Q: What does RPBE//rev-vdW-DF2 give for incoming N atom adsorbed on Ir(211) with 9.1 NH per nm² already on the surface (slab area 1.09 × 10⁻¹⁴ cm² per cell) (remark: the same calculation in rev-vdW-DF2 missed its lab check on clean surfaces)?
A: The formation energy (against NH3(g) and H2(g)) is 1.85 eV and the change in adsorption energy from the clean surface (positive if weaker) is 1.38 eV.

Task: estimate the PBEsol result for C atom adsorption on the (110) surface of W (Im-3m, no. 229) (C bound to 3 terrace W midway between steps, C–C spacing 8.2 Å parallel to the steps, which run along [1-11] between 11.6 Å terraces on non-reconstructed vicinal (5 4 -1)) (remark: converged only to about 0.04 eV).
Answer: change in the work function from the clean surface's 0.09 eV

Task: estimate the r2SCAN result for GaP (F-43m) (in shear on (111) along [11-2], other stresses relaxed).
Answer: true shear stress (at 21% shear strain) 6.90 GPa, true shear stress (at 24.5% shear strain) 7.47 GPa, true shear stress (at 28% shear strain) 7.86 GPa, true shear stress (at 31.5% shear strain) 8.08 GPa, true shear stress (at 35% shear strain) 8.23 GPa and true shear stress (at 38.5% shear strain) 8.32 GPa

Task: estimate the TASK result for C_O + H near the a-Al2O3/bixbyite-In2O3(001) interface (0.4 Å into the a-Al2O3 from interface 1) (remark: one site in one model; shallow levels aren't counted; the passivant doesn't stay bonded at the defect; a nearby site is lower; a lower state of another sort isn't counted; includes a wider rearrangement of the stack; its depth differs with its charge).
Answer: stable charge with the Fermi level at the VBM of bixbyite In2O3 7 e and stable charge with the Fermi level at the CBM of bixbyite In2O3 -1 e

Task: estimate the r2SCAN result for barium at the aluminum position in normal spinel MgAl2O4.
Answer: Bader charge of the Ba atom (defect charge -1) 1.42 e

Q: What does r2SCAN give for rhenium at the tin position in rutile SnO2 (minimum-energy configuration at every charge state) (remark: one charge would lose its carrier to a band; not checked against measurements)?
A: The transition level above valence band (+1/0) is 1.85 eV, the pressure coefficient of the transition level's height above the valence band (+1/0) is 14 meV/GPa and the pressure coefficient of the transition level's depth below the conduction band (+1/0) is 40 meV/GPa.

Task: estimate the detailed balance with unit sticking on optB88-vdW//rev-vdW-DF2 result for Al(N(CH3)2)2Cl/Al-terminated D0₂₃-ZrAl3(110) (remark: the same calculation in rev-vdW-DF2 missed its lab check on binding energies).
Answer: log10 of the desorption rate constant in s⁻¹ (200 °C) -11.5, log10 of the desorption rate constant in s⁻¹ (300 °C) -6.1 and log10 of the desorption rate constant in s⁻¹ (400 °C) -2.3

Task: estimate the HSE06 on r2SCAN geometries result for a Zn atom (bonded to 4 O; 2.57 Å from the defect) at interstitial H (charge -1; as a hydroxyl; nearest metals Ga at 2.4 Å, Zn at 2.6 Å, Zn at 2.7 Å, Zn at 3.1 Å and Ga at 3.2 Å) in amorphous Ga-Zn-O with Ga:Zn = 2:1 (remark: such values missed their lab check; a learned potential made the glass; metals trap two of the electrons).
Answer: quadrupole coupling C_Q of ⁶⁷Zn 19.2 MHz

Q: What does HSE06 give for Al on Zr's site next to Ta on Zr's site in monoclinic ZrO2 (P21/c) (charge -1, spin 1/2, about C1 symmetry, nucleus: Zr with 7 O at 2.04 to 2.28 Å, 3.4 Å from the atom with the most spin) (remark: hardly checked against measurements for such a metal; the isotropic part is numerically unsure by about 3 MHz; the isotropic part lacks core polarization)?
A: The isotropic ⁹¹Zr hyperfine coupling a is -13.7 MHz.

Q: What does r2SCAN give for BN (P63mc) (wurtzite structure, in tension along [0001], other stresses relaxed)?
A: The true tensile stress (at 1% tensile strain) is 10.1 GPa, the true tensile stress (at 2.5% tensile strain) is 23.7 GPa, the true tensile stress (at 5% tensile strain) is 41.7 GPa, the true tensile stress (at 7.5% tensile strain) is 52.8 GPa, the true tensile stress (at 8.8% tensile strain) is 54.1 GPa and the true tensile stress (at 10% tensile strain) is 53.4 GPa.

Q: What does DD-PBE0 on HSE06 geometries give for a substitutional cobalt dopant in Ge (at the measured lattice, charge 0, spin 1/2, about C3v symmetry, nucleus: Ge with 4 Ge at 2.45 to 2.47 Å, 3.97 Å from the atom with the most spin, mean of 6 alike) (remark: may be spin-contaminated)?
A: The net spin on the atom (in its Voronoi cell) is -0.012 electrons.

Task: estimate the r2SCAN result for C on Si's site with added H near the interface of nitrided SiO2 on the polar faces of 4H-SiC (5.8 Å from interface 1 into the 4H-SiC, Si-face (0001) 4H-SiC in contact with nitrided SiO2) (remark: one site in one model; the same calculation in HSE06 missed its lab check).
Answer: transition level above valence band of 4H-SiC (+1/0) 1.08 eV and transition level above valence band of 4H-SiC (0/-1) 2.33 eV